DFT results

Argon at an interstitial site (Ar$_\text{i}$) in cobalt disilicide (CoSi$_{2}$) [No. 225] (most stable site, Ar takes a site of Co and pushes that atom out, Ar next to 8 Si and 1 Co, host Co displaced off the lattice sites) was studied in r²SCAN, where its minimum Ar-Si distance equals 2.63 Å, its minimum Ar-Co distance equals 2.95 Å and its off-center displacement of Ar from the vacancy at the nearest ideal Co site equals 0.34 Å.
Vacancy-assisted germanium migration in titanium disilicide (TiSi$_{2}$) [No. 63] (on Si's site, paired with a vacancy of Si, axes a < c < b, rich limits set by the pure elements or spontaneous vacancies, ignoring other compounds) was studied in PBEsol on r²SCAN geometries (remark: the same calculation in r2SCAN missed its lab check; diffusion in real samples may be far faster), where its activation energy of diffusion with equilibrium vacancies, Ti-rich equals 0.78 eV and its activation energy of diffusion with equilibrium vacancies, Si-rich equals 1.79 eV.
Within ωB97M-V//ωB97X-D3(BJ), the prereaction complex for the ligand exchange InH$_{2}$(CH$_{3}$)(g) + AlH$_{3}$(g) → InH$_{3}$(g) + AlH$_{2}$(CH$_{3}$)(g) (singlet) (remark: not checked against measurements) is found to have a H$_{rel}$ (298 K, separated reactants as zero) of -114.8 kJ/mol.
Within r²SCAN, a Zn atom (bonded to 4 O; 3.74 Å from the defect) at an O vacancy with one H 2.6 Å away (charge -1; as H on metal; the missing O was bonded to 2 In and 1 Zn; the metals nearest to the vacant site are In at 1.5 Å, In at 1.9 Å, Zn at 3.3 Å, Zn at 3.4 Å and Zn at 3.5 Å) in InGaZnO$_{4}$ in a low-density amorphous state at 5.53 g/cm³ (remark: such values missed their lab check; a learned potential made the glass; the structure isn't a minimum in HSE06; metals trap two of the electrons, and in HSE06 such forms are almost never as stable as charge +1; the sign means little, as η is near 1) is found to have a zinc-67 quadrupolar coupling C_Q of -17.7 MHz and an electric field gradient asymmetry parameter of 0.99.
Within r²SCAN+rVV10, the reaction Si-N + HCl → Si-Cl + H-N of one molecule with one Si-N bond in amorphous hydrogenated silicon-rich nitride (SiN:H) with 13 atomic percent hydrogen (simulation cell Si$_{52}$N$_{56}$H$_{16}$) (at one 1.71 Å bond picked as typical, with the attacked Si bonded to 4 N, and the leaving N to 3 Si at angles of 105° and 117° to the bond, with the molecule beside it, before it reacts) (remark: the glass is a bond-switching model) is found to have a Bader charge on the attacked Si atom of 3.08 e, a QTAIM charge of the leaving N atom of -2.31 e, a partial charge (Bader) on the molecule's Cl of -0.42 e and a net Bader charge on the transferring H of 0.36 e.
Within GGA-PBEsol, a perfect crystal of hcp Ru (pulled normal to (21-30) at 0 K with the lateral lattice held and no shear, in its smallest cell, which allows no slip, tension positive) is found to have a tensile stress at 18% strain of 48.0 GPa, a tensile stress at 19.5% strain of 48.1 GPa, a tensile stress at 20.25% strain of 48.0 GPa, a tensile stress at 21% strain of 47.9 GPa, a tensile stress at 24% strain of 46.7 GPa and a tensile stress at 27% strain of 45.1 GPa.
The band of the O-H stretch of weakly hydrogen-bonded OH bonded to Si (the higher in wavenumber of 2 such; one mode per cell) at the reacting site after the step O-Hf(C5H5)(OH)2* + H2O → O-Hf(OH)3* + CpH (earlier: HfCp(NMe2)3 binds at O-H and loses NMe2 as HNMe2, then H2O replaces the grafted group's NMe2 with OH, releasing HNMe2 (twice)) on OH-terminated α-cristobalite SiO$_{2}$(101) with 4.9 single Si-OH groups per nm² (1.6 nm² cell) was studied in rev-vdW-DF2 (remark: not checked against measurements; the product may have lower forms), where its surface-normal component of the infrared intensity per cell equals 0.7 km/mol.
Within r²SCAN-D4/SMD//B3LYP-D4, aq. H$_{2}$O$_{2}$ oxidation of In(OH)$_{2}$(H$_{2}$O)-PH$_{2}$ (In-P bond, InP cluster model) (2 further explicit waters, etchant at 1 mol/L, multistep oxidation) (remark: this method missed its lab check; the change with temperature is unreliable; B3LYP-D4 and ωB97M-V disagree, so the saddle may be misplaced; the metal has fewer neighbors than in many solids, so may react far more easily than its film; the metal may hold too few waters; ωB97M-V's barriers on metals are below measured ones) is found to have a decadic logarithm of the Eyring–Polanyi rate per bond in s⁻¹ at 80 °C with etchant at 1 mol dm⁻³ of 2.5.
Within r²SCAN with HSE06 band edges, palladium at an interstitial site (Pd$_\text{i}$) in cubic zinc selenide (remark: a lower state may be missing) is found to have a zero-phonon energy for electron capture at a centre of charge +1 of 1.62 eV, an E$_{rel}$ (e⁻ capture at q = +1) of 0.45 eV, a mean energy of the phonons coupled to electron capture by a center of charge +1 of 16 meV, a classical CC-diagram barrier to nonradiative electron trapping by a defect of charge +1 of 0.76 eV and an emission bandwidth at 300 K for electron capture by a center of charge +1 of 0.36 eV.
An O atom (bonded to 3 In; 2.14 Å from the defect) at interstitial H (charge +1; as a hydroxyl; nearest metals In at 2.5 Å, In at 2.7 Å, In at 2.9 Å, In at 3.0 Å and In at 3.1 Å) in amorphous In-Ga oxide (In:Ga = 3:1) was studied in r²SCAN (remark: such values missed their lab check; a learned potential made the glass), where its NQCC C_Q for ¹⁷O equals 4.08 MHz and its electric field gradient asymmetry parameter equals 0.57.
Within r²SCAN, AlAs [F-43m] (under a constant hydrostatic pressure of 4 GPa, in shear on (111) along [11-2], other stresses relaxed, stress and strain counted from the hydrostatic state) (remark: on a k-mesh that may miss the band edges) is found to have a calculated E$_{g}$ at 38.5% strain in shear of 0.00 eV, a calculated E$_{g}$ at 42% strain in shear of 0.00 eV and a calculated E$_{g}$ at 45.5% strain in shear of 0.00 eV.
Tungsten on the zinc site (W$_\text{Zn}$) in inverse spinel zinc orthostannate [No. 91] (on the 4a site with 6 O neighbours at a mean 2.13 Å) was studied in DD-RSH-CAM (remark: a lower state may be missing; spin-orbit coupling matters here, and is left out; less sure for a partly filled d or f shell; the host's gap may be too wide), where its (4+/3+) thermodynamic transition level above the valence band edge equals 2.23 eV, its (4+/3+) thermodynamic transition level below the conduction band edge equals 2.55 eV, its (3+/2+) thermodynamic transition level above the valence band edge equals 3.16 eV and its (3+/2+) thermodynamic transition level below the conduction band edge equals 1.62 eV.
Within optB88-vdW on rev-vdW-DF2 geometries, an ordered monolayer of the alcohol C18H38O (R-OH → RO* + ½ H2, R = octadecyl) on bare Co(0001) (3.81 molecules per nm², 1 per cell) (remark: not checked against measurements) is found to have a SAM formation energy per molecule vs the unfunctionalized surface and gas-phase precursor (negative if exothermic) of -2.91 eV.
Copper on the lanthanum site (Cu$_\text{La}$) in A-lanthanum oxide (in the growth that favours it most, with chemical potentials relative to the elements of -0.62 eV for Cu and -7.53 eV for La) was studied in r²SCAN with HSE06 band edges (remark: not converged with the cell's size; not checked against measurements), where its defect formation energy at the valence band maximum (q = +4) equals -1.67 eV.
Within r²SCAN with HSE06 band edges, tantalum at an interstitial site (Ta$_\text{i}$) in luzonite-type Ga$_{0.75}$Al$_{0.25}$As (an ordered alloy) (remark: a lower state may be missing) is found to have a most positive stable charge state of 2 e.
The recoil ejection of SiI from the surface of hydrogen-terminated silicon (111) surface (one H per topmost atom) after replacing 0.9 hydrogen atoms per square nanometer with iodine (kick along the outward normal to the group SiI as a whole, which has 3 Si-Si bonds to the surface and whose Si lies 2.49 Å below the highest atom, 1.15 nm² cell at 0 K) was studied in PBEsol on r²SCAN geometries (remark: the same calculation in r2SCAN missed its lab check on differences between elements' cohesive energies), where its E$_{removal}$ (neutral SiI to infinite separation, unrelaxed) equals 6.18 eV.